Simulation summary

With r2SCAN, we obtain for rhombohedral strontium hafnium oxide (SrHfO3) (R-3c, #167) an electric field gradient (EFG) Vzz at strontium nuclei of 4.90 ×10²¹ V/m², a η of the EFG at Sr of 0.00, a magnitude of the Sr quadrupole coupling constant of 36.1 MHz, a highest nuclear quadrupole resonance frequency of strontium of 6.02 MHz, an electric field gradient (EFG) Vzz at hafnium nuclei of 4.61 ×10²¹ V/m² and a η of the EFG at Hf of 0.00.
Calculations on orthorhombic Ge6MoV2 (C222, #21) with r2SCAN yield an average volume per atom of 14.7 Å3/atom.
With r2SCAN, we obtain for tetragonal CoFe4V5 (P4/mmm, #123) a local magnetic moment on Co of -1.42 Bohr magnetons.
With r²SCAN+rVV10, we obtain for RbCePo2 (P63/mmc) (remark: Two compounds that might be among its lowest competing phases, Ce5Po3 (structure by analogy, space group Pnma, with 32 atoms in its primitive cell) and Ce10Po19 (structure by analogy, space group P4_2/n, with 58 atoms in its primitive cell), went uncalculated, so the energy above the hull may be too low) an energy above the convex hull of 0.0 meV/atom.